Simulation summary

* Rb2PdTe2 [Immm]: hybrid DFT (HSE06) calculated band gap 1.10 eV
* Zn4SnTe5 [I4/mmm]: hybrid DFT (HSE06) calculated band gap 0.00 eV
* V2W2CN3 [Pmm2]: DFT (PBEsol) calculated band gap 0.00 eV
* AgAl5 [P1]: hybrid DFT (HSE06) calculated band gap 0.00 eV
* Hf2N [P42/mnm]: hybrid DFT (HSE06) calculated band gap 0.00 eV
* cubic antiperovskite Sr3GeO: hybrid DFT (HSE06) calculated band gap 0.25 eV
* InGaAl3N5 [R3m], biaxially strained by +3% in the (0001) plane: hybrid DFT (HSE06) calculated band gap 2.49 eV
* Li4S3OH4 [Pm]: hybrid DFT (HSE06) calculated band gap 4.30 eV
* Ga3NP2 [P63mc], in the Al3NP2 lattice: HLE17 calculated band gap 0.00 eV
* Ca4AsP11 [P1], -1% biaxial strain in the (100) plane: GW (G0W0@PBE) calculated band gap 1.77 eV
* Ga3BP4 [R3m], under uniaxial strain of -1% in the [0001] direction: evGW@r2SCAN calculated band gap 1.75 eV
* Al2PSb [R3m], P = 2 GPa: PBE0-1/3 calculated band gap 1.99 eV
* GaAl3AsSb3 [P3m1]: SCAN+rVV10 calculated band gap 0.00 eV
* AgCuAlIn3 [I212121]: hybrid DFT (HSE06) calculated band gap 0.00 eV
* CuTi2As3 [P-4m2]: OFR2 calculated band gap 0.00 eV
* Zr2Ta2Cu [I4/mmm]: DFT-LDA calculated band gap 0.00 eV